Simulation summary

3R-MoS2 (space group R3m), interstitial Fe by r2SCAN+rVV10 → nearest-neighbour Fe–S distance, charge state +2 2.32 Å, nearest-neighbour Fe–S distance, charge state +1 2.29 Å, nearest-neighbour Fe–S distance, charge state 0 2.09 Å, nearest-neighbour Fe–S distance, charge state -1 2.09 Å